DFT results

formula; space group; system; theory; result
trigonal Al3PAs2; P3m1; -1% uniaxial deformation along [11-20]; GGA-PBE; "unit-cell parameter a 4.002 angstrom; unit-cell edge length c 19.64 angstrom; D_calc 3.213 g cm⁻³; avg. NN distance r_NN 2.428 angstrom; d_min(Al–first shell) 2.389 angstrom; distance from Al to its farthest first-shell neighbor 2.480 angstrom"
hexagonal Ge3Hf3N8; P-6; -; GGA-PBEsol; "unit-cell parameter a 8.514 angstrom; unit-cell edge length c 3.253 angstrom; D_calc 7.037 g cm⁻³; avg. NN distance r_NN 1.905 angstrom; d_min(Hf–first shell) 2.006 angstrom; distance from Hf to its farthest first-shell neighbor 2.077 angstrom"